Computed values

- tetragonal Cu2SrAs2 (I4/mmm): DFT (r2SCAN) atomic volume 19.0 Å^3/atom
- cubic GeAs4S8 (F-43m): r2SCAN+rVV10 atomic volume 22.3 Å^3/atom